When As substituting for O (next to 6 Sr) in ordered Ba<sub>0.25</sub>Sr<sub>0.75</sub>O (Pm-3m) (1-in-16 replacement) is calculated with BEEF-vdW, the substitution energy is 5.89 eV.

When Pb substituting for Li (site 1 of 2) in wurtz-kesterite Li<sub>2</sub>ZnGeSe<sub>4</sub> (1-in-8 replacement) is calculated with r2SCAN+rVV10, the substitution energy is 2.81 eV.

We ran MACE-MPA-0 (machine-learned potential) on P substituting for S (site 2 of 2) in SeS (P212121) (1 in 16) (remark: doubtful: it includes the strain energy of another functional's geometry) and found that its substitution energy is 0.31 eV.

When Hg substituting for Ga (site 7 of 7) in Ga<sub>7</sub>P<sub>4</sub>As<sub>3</sub> (Cm) (1-in-14 replacement) is calculated with DFT (PBEsol), the substitution energy is 1.61 eV.

When Cr substituting for Sn (site 1 of 2) in SnS<sub>2</sub> (R-3m) (1-in-12 replacement) is calculated with r2SCAN+rVV10, the substitution energy is -0.07 eV.

We ran rVV10 on Bi substituting for Pt in PtSe<sub>2</sub> (R-3m) (1-in-8 replacement) and found that its substitution energy is 1.00 eV.

We ran r2SCAN meta-GGA on Zr substituting for Ca (12-fold site) in Ca<sub>3</sub>Zn<sub>2</sub>Ga<sub>9</sub> (C2/m) (1-in-6 replacement) and found that its substitution energy is 0.70 eV.

When As substituting for Sb (next to 4 Ga) in ordered Ga<sub>0.75</sub>Al<sub>0.25</sub>Sb (Amm2) (1-in-16 replacement) is calculated with DFT (PBEsol), the substitution energy is -0.20 eV.

When Mn substituting for Ni in PdNiGe (P4/nmm) (1-in-8 replacement) is calculated with r2SCAN meta-GGA, the substitution energy is 0.88 eV.

When Sn substituting for In in InAl<sub>5</sub>PAs<sub>5</sub> (P3m1) (1-in-4 replacement) is calculated with HSE06 hybrid DFT (remark: doubtful: it includes the strain energy of another functional's geometry), the substitution energy is 1.46 eV.

We ran HSE06 hybrid DFT on Te substituting for As (site 6 of 6) in GaAl<sub>3</sub>B<sub>2</sub>As<sub>6</sub> (P3m1) (1-in-18 replacement) (remark: doubtful: it includes the strain energy of another functional's geometry) and found that its substitution energy is 1.90 eV.

When Zr substituting for Al in chalcopyrite AgAlSe<sub>2</sub> (I-42d) (1-in-10 replacement) is calculated with SevenNet-l3i5 (machine-learned potential), the substitution energy is -0.23 eV.

We ran DFT-LDA on Sb substituting for Ge (site 2 of 5) in Sn2Ge5 (P-1) (1 in 20) (remark: doubtful) and found that its substitution energy is 0.57 eV.

When Au substituting for Cu in La<sub>2</sub>Cu<sub>2</sub>O<sub>5</sub> (Pbam) (1-in-8 replacement) is calculated with r2SCAN meta-GGA, the substitution energy is 2.25 eV.

We ran r2SCAN-L on Sb substituting for Te (site 3 of 3) in Hf<sub>4</sub>S<sub>4</sub>SeTe<sub>3</sub> (P1) (1-in-6 replacement) (remark: doubtful: it includes the strain energy of another functional's geometry) and found that its substitution energy is 1.43 eV.

We ran DFT (PBEsol) on Si substituting for Au in TiAu2 (I4/mmm) (1 in 18) and found that its substitution energy is 1.10 eV.